Computed values

Formula; System; Theory; Remark; Result
surface reaction CH2CHNH2_ads → CHCHNH2_ads + H_ads on CoSi2(110), Co/Si termination; -; RPBE//rev-vdW-DF2; not checked against measurements; ΔE of reaction with adsorbates at infinite separation 0.19 eV
reaction H2O* + Cl* → HCl* + OH* on Al/Cu-terminated θ-CuAl2(101); -; r2SCAN+rVV10//rev-vdW-DF2; not checked against measurements; ΔE of reaction with adsorbates at infinite separation 0.77 eV
the reaction CHNH2* → NH2* + CH* on Al/Cu-terminated η2-CuAl(001) (axes b < c < a); -; optB88-vdW//rev-vdW-DF2; not checked against measurements; ΔE of reaction with adsorbates at infinite separation -0.79 eV
AlN(10-10) slab whose top Al atoms each carry one NH2 and whose top N atoms each carry one H; "reaction N-AlMeCl* + NH2 → N-AlMe(NH2)* + Cl (ligand's substitution by a radical; following N-H* + AlMe2Cl → N-AlMeCl* + CH4; the grafted Al is bonded to one N and one NH2 of the surface), 0.93 nm² cell"; HSE06-D3(BJ)//r2SCAN+rVV10; not checked against measurements; "reaction energy with reactants and products at infinite separation 0.81 eV; E(adsorbed products before desorption) − E(separated reactants) -0.47 eV; energy change on desorption of the product molecule (adsorbed → gas) 1.28 eV"
the reaction N2H4* → NH2NH* + H* on Ru(10-15) precovered with 1.8 (Cp) per nm²; 1.69 nm² cell; r2SCAN+rVV10//rev-vdW-DF2; not checked against measurements; ΔE of reaction with adsorbates at infinite separation -0.66 eV
Cu2O(111) (clean surface); etch step SOCl2(g) → Cl (on 1 Cu) + SOCl (on 3 Cu), with the surface's Cu-Cu and Cu-Cu formed, and Cu-Cu, Cu-Cu, Cu-Cu and Cu-Cu parted (SOCl2 breaking its S-Cl bond), 1.24 nm² cell; r2SCAN+rVV10; "not checked against measurements; the surface is metastable, as it has a lower form"; product energy relative to the separated reactants -2.46 eV
reaction MeCpH* → (MeCp)* + H* on Al-terminated D023-ZrAl3(110); MeCpH: 1-methylcyclopentadiene; rev-vdW-DF2; not checked against measurements; ΔE of reaction with adsorbates at infinite separation -0.31 eV
HfNI2* → HfI2* + N* on the Hf/N-terminated HfN(100) surface; -; r2SCAN+rVV10//rev-vdW-DF2; this method puts whole depositions too far uphill; ΔE of reaction with adsorbates at infinite separation 2.48 eV
Si(100)-(2×1) surface with every surface dimer terminated by one H per atom; etch step (*Si)2(*SiH)Si(OH) + OH(g) → Si-O-Si, with the radical bridging the two atoms whose bond has parted (OH• breaking the Si-Si back bond), 1.18 nm² cell; r2SCAN+rVV10; not checked against measurements; reaction energy relative to the separated reactants -2.38 eV
a-SrTiO3; reaction Ti-O + NH3 → Ti-NH2 + H-O of one molecule with one Ti-O bond, at one 1.92 Å bond picked as typical, with the attacked Ti bonded to 5 O, and the leaving O to 3 Ti and 2 Sr at angles of 84°, 92°, 102° and 114° to the bond; rev-vdW-DF2 on r2SCAN+rVV10 geometries; "the same calculation in r2SCAN+rVV10 missed its lab check on reaction energies; a learned potential made the glass; other bonds change too; the search is unsure in glasses with a metal; the attacked bond doesn't fully break"; overall reaction energy from the free gas molecule and guest-free glass to the product (negative if downhill) 1.43 eV
Cl loss from SiH3Cl* to give SiH3* and Cl* on the Si-terminated (10-12) facet of NbSi2 already carrying 6.5 Br adatoms per nm²; 1.53 nm² cell; r2SCAN+rVV10//rev-vdW-DF2; "not checked against measurements; the surface itself rearranges"; ΔE of reaction with adsorbates at infinite separation 0.19 eV
CH3CH2I* → CH2CH2I* + H* on Rh(111) precovered with 9.9 CO/nm²; 1.01 nm² cell; r2SCAN+rVV10//rev-vdW-DF2; "not checked against measurements; the slab's lower magnetic state isn't used"; ΔE of reaction with adsorbates at infinite separation 0.73 eV